Simulation summary

| Compound | Space group | Theory | Calculated Eg [eV] |
|---|---|---|---|
| Cu4 Si1 | P213 | DFT-r2SCAN | 0.0 |
| pyrochlore Lu2Sn2O7 | - | DFT-HSE06 | 4.4 |
| B1 F4 Tl1 | Pnma | DFT-HSE06 | 6.8 |
| Cl1 Ga1 | Fm-3m | DFT-HSE06 | 2.3 |